{"compound": "Ni3Si (trinickel silicide)", "space_group": "Pm-3m, cubic", "system": "Fe on the Si site, 1 of 8 replaced", "method": "HSE06", "remark": "doubtful", "substitution energy [eV]": -0.40}
{"compound": "MnAuAg", "space_group": "I4mm", "system": "(110) surface, 7.1 Å film", "method": "HSEsol", "remark": "doubtful: it includes the strain energy of another functional's geometry", "surface energy [J/m²]": 1.09}
{"compound": "Li7TaO6", "space_group": "R3, rhombohedral", "system": "Si on the Li site (site 3 of 3), 3.57% Si doping", "method": "HSE06", "remark": "doubtful: two programs disagree under PBEsol", "largest spin moment on one atom [μB]": 0.386}
{"compound": "Cd2OS", "space_group": "Cm, monoclinic", "system": "neutral O vacancy defect (site 1 of 2), 32-atom cell, chemical potentials of the pure elements", "method": "HSE06", "defect formation energy [eV]": 2.74}
{"compound": "α-TiCr2", "system": "La on the Ti site, 1 of 8 replaced", "method": "PET-OMat-S (machine-learned potential)", "substitution energy [eV]": 3.24}
{"compound": "ScAgV2O7", "space_group": "C2, monoclinic", "system": "neutral O vacancy defect (site 3 of 4), 33-atom cell, chemical potentials of the pure elements", "method": "HSE06", "remark": "doubtful: it includes the strain energy of another functional's geometry", "defect formation energy [eV]": 3.76}
{"compound": "ZrNiSi2", "space_group": "Cmcm, orthorhombic", "system": "Al on the Ni site, 1 of 8 replaced", "method": "HISS", "density of states within about 0.4 eV of the Fermi level [states/eV per atom]": 0.248}
{"compound": "Na2PdZnO4", "space_group": "P2/m, monoclinic", "method": "PBEsol", "mean distance from Na to its 6 nearest neighbours [Å]": 2.373}
{"compound": "HfPd4Zn5(101)", "space_group": "P4/mmm, tetragonal", "system": "9.1 Å thick film", "method": "HSE06", "work function [eV]": 4.26}
{"compound": "Rh3Ni2CuAl6", "space_group": "C2/m", "system": "(001) surface, 12.4 Å film", "method": "r2SCAN", "mean distance to the nearest neighbour [Å]": 2.496, "distance between the film's outermost nuclei [Å]": 10.59, "shortest distance between two atoms [Å]": 2.425}
{"compound": "Cu2ZnSiS3Se(010)", "space_group": "Cm, monoclinic", "system": "11.1 Å thick film", "method": "r2SCAN", "electron affinity [eV]": 3.82}
{"compound": "La3Cu2Zn7", "space_group": "C2/m, monoclinic", "method": "PBEsol", "remark": "doubtful: it relaxed to a cell whose proportions differ from the given one's by over 8%; without LO-TO splitting", "top optical phonon [cm⁻¹]": 222}
{"compound": "Y2Ag2SeSTe2", "space_group": "Cm", "method": "PBEsol", "energy of mixing from YAgSeTe and YAgSTe in the R-3m structure [meV/atom]": 9.255}
{"compound": "GeS2", "space_group": "Fdd2", "method": "vdW-DF-C09", "calculated widest gap near the Fermi level [eV]": 2.296, "calculated gap between filled and empty levels [eV]": 2.296, "experimental value": "GeS2 (phase not stated): band gap 3.4 eV"}
{"compound": "Cs2TcBr4I2(100)", "space_group": "I4/mmm, tetragonal", "system": "3.9 Å thick film", "method": "HSE06", "density of states within about 0.2 eV of the Fermi level [states/eV per atom]": 0.627}
{"compound": "ordered Ta0.25Nb0.75N", "space_group": "Amm2, orthorhombic", "system": "neutral Nb vacancy defect (site 3 of 3), 24-atom cell, chemical potentials of the pure elements", "method": "HSE06", "remark": "doubtful: it includes the strain energy of another functional's geometry", "defect formation energy [eV]": 4.44}